Task: estimate the revPBE+D3(BJ) result for the rock-salt InTe (110) surface (4.4 Å film).
Answer: work function 4.49 eV

Q: What does GGA-PBEsol give for the (110) surface of PtCuAl4 in Cmme (4.4 Å film)?
A: The surface energy is 1.30 J/m².

Task: estimate the GGA-PBEsol result for cobalt palladium germanide (CoPdGe2) in P2_1, monoclinic.
Answer: density of states within about 0.2 eV of the Fermi level 0.504 states/eV per atom

Task: estimate the PET-MAD-S 1.6+D3(BJ) (machine-learned potential) result for an isolated sheet of Bi4Sb2Te9 in Cm, monoclinic (1 layer).
Answer: energy of formation -0.18 eV per atom